Simulation summary

When Cu<sub>2</sub>Na<sub>3</sub>SbO<sub>6</sub> in C2/m, No. 12 is calculated with r2SCAN meta-GGA, the compression modulus is 96 GPa. We ran r2SCAN+U on CaMnP2O7 in P-1 and found that its compression modulus is 70 GPa. When Lu3TlC in Pm-3m is calculated with r2SCAN meta-GGA, the compression modulus is 94 GPa. We ran r2SCAN meta-GGA on Zn<sub>8</sub>Nb<sub>3</sub>Zr in P3m1, No. 156 and found that its compression modulus is 141 GPa. We ran r2SCAN meta-GGA on AlGaO<sub>2</sub> in R-3m, No. 166 and found that its compression modulus is 177 GPa. When Ag<sub>2</sub>Ba<sub>3</sub>Sb<sub>4</sub> in C2/m, No. 12 is calculated with r2SCAN+rVV10, the compression modulus is 40 GPa. When Cu<sub>2</sub>LaAsN in Cmcm, No. 63 is calculated with r2SCAN meta-GGA, the compression modulus is 121 GPa. When MgPd3In3 in R-3m is calculated with r2SCAN meta-GGA, the compression modulus is 106 GPa. We ran r2SCAN meta-GGA on TaLi<sub>5</sub>O<sub>5</sub> in C2/c, No. 15 and found that its compression modulus is 82 GPa. When Al<sub>2</sub>Te<sub>3</sub> in Cc, No. 9 is calculated with r2SCAN+rVV10, the compression modulus is 30 GPa. We ran r2SCAN meta-GGA on InIr<sub>2</sub>RhB in P4/mmm, No. 123 and found that its compression modulus is 242 GPa. When FeCu<sub>3</sub>La<sub>2</sub>Sr<sub>2</sub>O<sub>10</sub> in Pbam, No. 55 is calculated with r2SCAN+U, the compression modulus is 146 GPa. We ran r2SCAN meta-GGA on Mg<sub>2</sub>BaS<sub>3</sub> in Immm, No. 71 and found that its compression modulus is 58 GPa. We ran r2SCAN meta-GGA on Al<sub>2</sub>MnSeS<sub>3</sub> in P1, No. 1 and found that its compression modulus is 44 GPa. We ran r2SCAN meta-GGA on Sn<sub>3</sub>Ir<sub>2</sub>RuMg<sub>3</sub> in P-62m, No. 189 and found that its compression modulus is 127 GPa. We ran r2SCAN+rVV10 on Mo<sub>2</sub>CrTe<sub>2</sub>Se<sub>4</sub> in Pc, No. 7 and found that its compression modulus is 44 GPa. We ran r2SCAN meta-GGA on Pt<sub>6</sub>RhFe in P4/mmm, No. 123 and found that its compression modulus is 253 GPa. When Sn<sub>4</sub>Au<sub>2</sub>Sr<sub>3</sub> in C2/m, No. 12 is calculated with r2SCAN meta-GGA, the compression modulus is 49 GPa. When TaVGeC in P-6m2 is calculated with r2SCAN meta-GGA, the compression modulus is 206 GPa. We ran r2SCAN meta-GGA on La3MnAlS7 in P63 and found that its compression modulus is 61 GPa. When V<sub>3</sub>S in I-42m, No. 121 is calculated with r2SCAN meta-GGA, the compression modulus is 213 GPa. We ran r2SCAN meta-GGA on TiWB2 in Amm2 and found that its compression modulus is 294 GPa. When Ag<sub>9</sub>LaCa<sub>2</sub> in R-3m, No. 166 is calculated with r2SCAN meta-GGA, the compression modulus is 72 GPa. When PtMn<sub>2</sub>Ti<sub>3</sub> in P4/mmm, No. 123 is calculated with r2SCAN meta-GGA, the compression modulus is 201 GPa.